With DFT (r2SCAN), we obtain for strontium cobalt silicide (SrCo2Si2) (space group Fddd, orthorhombic) a net magnetization of 0.0 μB/atom.
With r2SCAN+rVV10 shifted to the HSE06 gap, we obtain for C8H8N4O2 (space group P-1, triclinic) a n(589 nm) at 22° from the b axis of 1.53, a refractive index for 589 nm light polarised at an angle of 10° to the a-axis of 1.93 and a refractive index at 44° from [001] at a wavelength of 589 nm of 2.21.
Calculations on Pd7InBi2As2 (space group C2/m) with DFT (r2SCAN) yield a Vzz at the Bi nucleus of -19.7 ×10²¹ V/m², an EFG asymmetry parameter η at the Bi site of 0.13, a Bi quadrupolar coupling magnitude of 201 MHz, a Bi NQR frequency ν_NQR (highest line) of 33.5 MHz, a Vzz at the As nucleus of -6.55 ×10²¹ V/m² and an EFG asymmetry parameter η at the As site of 0.03.
With DFT (r2SCAN), we obtain for Cu7GaAl4 (space group P-1) an unscreened Drude ħω_p of 6.28 eV, a smallest principal Drude plasma energy ħω_p of 5.78 eV, a lowest plasmon frequency of 16.50 eV, a plasmonic quality factor −ε1/ε2 at 633 nm of 0.04, a solar absorptance αs (opaque) of 32 % and a luminous transmittance of a 10 nm thick film of 15 %.
With DFT (r2SCAN), we obtain for the Cu-Ag compound Cu3Ag (space group C2/m, monoclinic) a 3d-projected local density of states at the Fermi level per eV per copper atom of 0.093 and a 4d-projected local density of states at the Fermi level per eV per silver atom of 0.048.
Calculations on IrPd2Al8 (space group C2/m) with DFT (r2SCAN) yield an avg. Bader vol. (Ir) of 39.7 Å^3, an avg. Bader vol. (Pd) of 28.2 Å^3 and an avg. Bader vol. (Al) of 9.7 Å^3.
Calculations on ZnSb2H4F16 (space group P-1, triclinic) with r2SCAN+rVV10 yield a hole effective mass at 3° from [1−11] of 7.7 m0 and a hole effective mass at 7° from [1−1−1] of 36 m0.
With DFT (r2SCAN), we obtain for the V-Fe-Rh compound VFe4Rh (space group Cmmm, orthorhombic) a mean atomic volume of 13 Å³/atom.
Calculations on the Ti-Nb-V-Mo compound TiNbVMo (space group F-43m, cubic) with DFT (r2SCAN) yield a plasma frequency ωp of 4.37 eV, a root-mean-square Fermi velocity of 3.69 ×10⁵ m/s and an electrical resistivity times electron MFP of 10.5 ×10⁻¹⁶ Ω m².
Calculations on the Cr-Rh-Ir compound Cr2Rh3Ir3 (space group Pm, monoclinic) with DFT (r2SCAN) yield a net magnetization of 0.0 μB/atom.
Calculations on the Mg-Pd-Sn compound MgPdSn2 (space group P21/m, monoclinic) with DFT (r2SCAN) yield a CIELAB lightness L* of 84, an a* of 1, a CIELAB b* of 0.00 and a metric chroma C*ab of 1.
With r2SCAN shifted to the HSE06 gap, we obtain for SrZn(CN2)2 (space group Cmcm) a na(589 nm) of 1.68, a nb(589 nm) of 2.29 and a refractive index nc at 589 nm of 1.65.
Calculations on Y3Au2Zn (space group P4/mmm) with DFT (r2SCAN) yield an E_f of -0.7 eV per atom.
With DFT (r2SCAN), we obtain for the Ca-Fe-Sn compound Ca2FeSn2 (space group C2/m, monoclinic) a volume scaling exponent of the magnetic moment of 0.35 and a bulk modulus of 50.3 GPa.
Calculations on the Ca-Y compound Ca3Y5 (space group P4/mmm, tetragonal) with DFT (r2SCAN) yield a bulk modulus B of 28 GPa.
Calculations on lanthanum silver silicide (LaAg2Si2) (space group P4/nmm, tetragonal) with DFT (r2SCAN) yield an avg. Bader charge (La) of 1.58 e, an avg. Bader charge (Ag) of -0.56 e and an avg. Bader charge (Si) of -0.23 e.
With DFT (r2SCAN), we obtain for the Co-Ir-Pt compound Co2Ir3Pt2 (space group Cmmm, orthorhombic) a 3d-projected local density of states at the Fermi level per eV per cobalt atom of 1.25, a 5d-projected local density of states at the Fermi level per eV per iridium atom of 0.75 and a 5d-projected local density of states at the Fermi level per eV per platinum atom of 0.59.
Calculations on thallium bismuth titanium selenide (Tl3Bi3TiSe8) (space group R-3m, rhombohedral) with r2SCAN+rVV10 yield an avg. Bader charge (Tl) of 0.58 e, an avg. Bader charge (Bi) of 1.15 e, an avg. Bader charge (Ti) of 1.76 e and an avg. Bader charge (Se) of -0.87 e.
With DFT (r2SCAN), we obtain for the Y-Ag-Zn-Ga compound Y2AgZn4Ga3 (space group P-4m2, tetragonal) an energy width ΔE of the hyperbolic window of 0.00 eV and a mean imaginary dielectric constant ε₂ due to interband transitions at wavelengths of 800 to 2500 nm of 31.
With DFT (r2SCAN), we obtain for Mg2NiPt (space group I4/mmm) an avg. Bader vol. (Mg) of 5.2 Å^3, an avg. Bader vol. (Ni) of 18.3 Å^3 and an avg. Bader vol. (Pt) of 29.8 Å^3.
Calculations on calcium ruthenium nitride (Ca8Ru3N8) (space group C2/m, monoclinic) with hybrid DFT (HSE06) yield a size of the largest magnetic moment inside any ruthenium atomic sphere of 0.41 μ_B and a size of the largest magnetic moment inside any nitrogen atomic sphere of 0.15 μ_B.
With DFT (r2SCAN), we obtain for C15 LaRh2 an unscreened Drude ħω_p of 3.65 eV, a lowest plasmon frequency of 10.17 eV, a plasmonic quality factor −ε1/ε2 at 633 nm of 0.46, a solar absorptance αs (opaque) of 37 %, a luminous transmittance of a 10 nm thick film of 22 % and a mean imaginary dielectric constant ε₂ due to interband transitions at wavelengths of 800 to 2500 nm of 53.
With hybrid DFT (HSE06), we obtain for Pb2Cu3B4O11 (space group P2/c, monoclinic) a size of the largest magnetic moment inside any copper atomic sphere of 0.74 μ_B.
With DFT (r2SCAN), we obtain for the Mo-Al compound MoAl5 (space group R-3c, rhombohedral) a reflectance dip wavelength of 520 nm and a reflectivity at the dip wavelength of 52 %.
With r2SCAN shifted to the HSE06 gap, we obtain for ordered Sn0.5Ge0.5F3 (space group Fm-3m, cubic) a refractive index n (λ → ∞) of 1.52, an electronic part of the relative permittivity (εel) of 2.32, a refractive index at 589 nm of 1.55, an Abbe number Vd of 28, a photon energy at which the direct absorption coefficient reaches 1 μm⁻¹ of 5.46 eV and a computed absorption onset relative to the band gap of 0.53 eV.
Calculations on CrNi2Rh5 (space group I4/mmm) with DFT (r2SCAN) yield a worst-axis ρ0λ of 7.59 ×10⁻¹⁶ Ω m² and a current spin polarization of -39 %.
With DFT (r2SCAN), we obtain for calcium copper platinum oxide (Ca7CuPt2O12) (space group C2, monoclinic) a Pugh's ratio B/G of 2.12, a longitudinal sound velocity vL of 5.85 km/s, a shear wave velocity of 3.15 km/s, an average sound velocity of 3.51 km/s, a T_Debye of 450 K and a glass limit of κ_lat of 1.3 W/m-K.
Calculations on Cu5Mn2O10 (space group P-1) with r2SCAN+U yield an elastic constant C11 of 135 GPa, an elastic constant C12 of 58.7 GPa, an elastic constant C13 of 55.3 GPa, an elastic constant C22 of 100 GPa, an elastic constant C23 of 44.5 GPa and an elastic constant C33 of 125 GPa.
With DFT (r2SCAN), we obtain for lithium platinum boride (Li2Pt3B) (space group P4332, cubic) a per-atom electron population of the occupied Pt(5d) states of 9.0, a centroid of the occupied Pt 5d PDOS (EF = 0) of -3.17 eV, a per-atom electron population of the occupied B(2p) states of 2.6 and a centroid of the occupied B 2p PDOS (EF = 0) of -4.62 eV.
Calculations on vanadium iron platinum nitride (V2FePtN) (space group P4/mmm, tetragonal) with DFT (r2SCAN) yield an imaginary part of the interband dielectric function at 3 eV of 15 and an imaginary part of the interband dielectric function at 5 eV of 8.9.
Calculations on rubidium chromium oxide (Rb2Cr4O13) (space group P21/c, monoclinic) with DFT (r2SCAN) yield a per-atom electron population of the occupied Rb(4p) states of 6.0, a mean energy of the filled rubidium 4p states measured from the valence band edge of -7.77 eV, a per-atom electron population of the occupied Cr(3d) states of 3.9, a mean energy of the filled chromium 3d states measured from the valence band edge of -3.70 eV, a per-atom electron population of the occupied O(2p) states of 4.6 and a mean energy of the filled oxygen 2p states measured from the valence band edge of -2.26 eV.
Calculations on LaYPt10 (space group Pmmm) with DFT (r2SCAN) yield an avg. Bader vol. (La) of 19.9 Å^3, an avg. Bader vol. (Y) of 15.1 Å^3 and an avg. Bader vol. (Pt) of 18.5 Å^3.